Simulation summary

gaseous GaMe2(OSiMe3), name: dimethyl(trimethylsiloxo)gallium | binary-encounter-Bethe (BEB) theory on Hartree-Fock orbitals with an ωB97M-V threshold (remark: this method missed its lab check) | peak electron-impact total ionization cross section (TICS): 21.7 Å²
an O vacancy with added Cl near the interface of amorphous HfO2 on amorphous InGaZnO4, 0.0 Å into the amorphous HfO2 from interface 1 | r2SCAN (remark: one site in one model; includes a wider rearrangement of the stack; not checked against measurements) | dissociation energy for release of a free Cl atom, defect charge q = +1 in both initial and final states: 6.03 eV
β-SiC, substitutional Ru impurity at the Si site, spin-polarized, total moment 1 μB at charge state +1 and 0 μB at charge state 0 | HISS (remark: this method missed its lab check) | (+/0) defect level above the top of the valence band: 0.98 eV | (+/0) defect level below the bottom of the conduction band: 1.77 eV
alpha-quartz SiO2, complex of a substitutional F impurity at the O site and a substitutional C impurity at the O site, spin-polarized, total moment 0 μB at charge state +1 and 1 μB at charge state 0 | DD-r²SCAN + one-dimensional multiphonon theory with HSE06 coupling (remark: depends on where the coupling is taken; such values missed their lab check badly, and real capture can be far faster) | direct multiphonon-emission cross section for valence-band hole capture at 300 K, q = 0: 3.8e-20 cm²
amorphous In-Ga-O with In:Ga = 1:5, Ga atom (bonded to 4 O at 1.79 to 1.91 Å) (the higher in coupling of 2 such), pristine, quenched model 3 | HSE06 on r²SCAN geometries (remark: such values missed their lab check; a learned potential made the glass) | NQCC C_Q for Ga-71: 18.7 MHz
fluorinated monoclinic HfO2(-111) surface at a F coverage of 18.3 nm⁻², ligand transfer F* + B(OCH3)3 → OCH3* + BF(OCH3)2, which hands OCH3 to a top Hf atom (originally bonded to 5 F and 3 O), 1.31 nm² slab cell | RPBE//r²SCAN+rVV10 (remark: not checked against measurements; other bonds change too; the starting site has a lower form; the surface is metastable, as it has a lower form) | reaction energy to the adsorbed products, referenced to the separated reactants, excluding desorption: 1.43 eV
amorphous 1:2:1 indium-gallium-zinc oxide, O atom (bonded to 2 Ga and 2 Zn; 3.30 Å from the defect) at an O vacancy (charge 0; the missing O was bonded to 2 Ga and 1 Zn; nearest metals Zn at 1.6 Å, Ga at 1.7 Å, Ga at 2.3 Å, Ga at 2.8 Å and Zn at 3.7 Å) | LAK on r²SCAN geometries (remark: such values missed their lab check; a learned potential made the glass) | electric quadrupole coupling constant C_Q of the O-17 nucleus: 3.23 MHz
amorphous In-Ga-O with In:Ga = 1:2, O atom (bonded to 3 Ga; 2.69 Å from the defect) at an O vacancy holding two H (charge +2; as one H on metal and a hydroxyl; the missing O was bonded to 2 Ga; nearest metals Ga at 1.8 Å, Ga at 2.0 Å, Ga at 2.7 Å, In at 3.3 Å and In at 3.5 Å) | r2SCAN (remark: such values missed their lab check; a learned potential made the glass) | electric quadrupole coupling constant C_Q of the O-17 nucleus: 5.84 MHz | EFG asymmetry parameter η: 0.78
AlN(000-1) with adsorbed H, reaction Mg(C5H5)2(g) + H* → MgC5H5* + C5H6(g) (exchange with a surface group; the molecule's C atom bonds to the surface group's H atom, and the rest of the molecule stays on the surface) at a surface N atom, fractional H surface coverage 0.75, slab supercell with 1.00 nm² surface area per side | rev-vdW-DF2//r²SCAN+rVV10 (remark: not checked against measurements; crowded by its periodic images) | surface reaction barrier from the adsorbed reactant, E_act: 1.26 eV | apparent barrier referenced to separated reactants: 0.36 eV | activation energy of the reverse reaction starting from the adsorbed products: 1.01 eV
a free-standing (010) film of 6 cation layers cut from antipolar orthorhombic (Pbca) Hf0.5Zr0.5O2, indexed on a 10.0 × 5.2 × 5.1 Å cell, Hf and Zr in alternate planes, with 2 HF taken up on each face per 51 Å² cell | r²SCAN+rVV10 (remark: not checked against measurements; sensitive to the arrangement of H) | mean M–(μ_2-F) bond distance on the face with the higher vacuum energy level: 2.14 angstrom | average partial charge (Bader) of F with cation coordination number 2 at the higher-vacuum-level termination: -0.76 e | mean M–(μ_2-O) bond distance on the face with the higher vacuum energy level: 1.98 angstrom | average partial charge (Bader) of O with cation coordination number 2 at the higher-vacuum-level termination: -1.25 e | mean M–(μ_3-O) bond distance on the face with the higher vacuum energy level: 2.11 angstrom | average partial charge (Bader) of O with cation coordination number 3 at the higher-vacuum-level termination: -1.33 e
initially clean Al(100) surface with Cl at a coverage of 3.1 × 10¹⁴ cm⁻², recoil ejection of AlCl from the surface, kick along the outward normal to the group fragment of 1 Al and 1 Cl as a whole with ligands that it shared with its neighbours, which has 6 Al-Al and 1 Cl-Al bonds to the surface and whose Al lies 3.98 Å below the highest atom, 1.27 nm² cell at 0 K | r2SCAN | average Al-Al bond length to the surface before the kick: 2.77 angstrom | initial length of the Cl–Al bond to the surface: 2.30 angstrom | d_Al–Cl (intragroup, before kick): 2.33 angstrom | net Bader charge on the group before the kick: -0.54 e | net Bader charge of the kicked aluminum atom prior to recoil: 0.33 e | average QTAIM charge of the Al atoms directly bonded to it before the impulse: 0.28 e
Ga vacancy point defect near the junction of GaN(0001) and Al0.5Ga0.5N lattice-coherent with it in the plane, 4.2 Å into GaN from interface 2, N-face GaN (000-1) / Al0.5Ga0.5N, 4-fold N coordination | HSE06 (remark: one site in one model; a broken-symmetry spin state) | net spin magnetic moment in charge state +1: 0.00 μB | smallest N-N interatomic distance across the vacant site (charge state +1): 3.59 angstrom | peak single-atom spin from Hirshfeld population analysis, on N, in the +1 charge state: 0.76 μB
amorphous In-Ga-Zn oxide (In:Ga:Zn = 4:1:1), O atom (bonded to 2 In and 1 Ga; 3.83 Å from the defect) at interstitial H (charge +1; as a hydroxyl; nearest metals In at 2.4 Å, In at 2.6 Å, In at 2.7 Å, Ga at 2.8 Å and Ga at 2.8 Å) | HSE06 on r²SCAN geometries (remark: such values missed their lab check; a learned potential made the glass; includes a lasting rearrangement of the glass) | electric quadrupole coupling constant C_Q of the O-17 nucleus: 5.66 MHz
I/Rh(111) with 1.3 I atoms nm⁻² adsorbed on the originally clean surface, reaction 1/2 I2(g) → I(surface), 0.75 nm² slab cell | RPBE//r²SCAN+rVV10 (remark: r2SCAN+rVV10 missed its lab check; its electronic state is in doubt; r2SCAN+rVV10's magnetism here may be an artefact) | mean ΔE_rxn from zero up to this coverage: -1.62 eV
bare (110)-oriented tantalum surface, C atom (bonded to 3 F and C; one of 2 alike) of intact adsorbed hexafluoroacetylacetone (enol), 0.81 nm⁻² coverage | r²SCAN ΔSCF on r²SCAN+rVV10 geometries (remark: not checked against measurements) | core-level C 1s binding-energy shift (relative to C bonded to 3 F and C in gaseous Hhfac, a mean over 2 such atoms, after adding the adsorbate-free surface's work function): -2.42 eV | initial-state part of the C 1s shift (relative to C bonded to 3 F and C in gaseous Hhfac, a mean over 2 such atoms, after adding the adsorbate-free surface's work function): -0.14 eV | final-state (screening) part of the C 1s shift (relative to C bonded to 3 F and C in gaseous Hhfac, a mean over 2 such atoms, after adding the adsorbate-free surface's work function): -2.28 eV
pristine Cu2O(111), Cl atom (in Cl3Si; bonded to Si; one of 2 alike) of reacted SiCl4 (split into Cl3Si (on Cu and O) and Cl (on Cu)), 0.81 nm⁻² coverage | HSE06 ΔSCF on r²SCAN+rVV10 geometries (remark: not checked against measurements; another termination may be more stable; the surface is metastable, as it has a lower form; includes a rearrangement of the slab; other products may be lower; less sure, as electrons probably drifted into a level that the hole pulls down) | Cl 2p3/2 binding energy minus that of Cl bonded to Si in gaseous SiCl4: -1.14 eV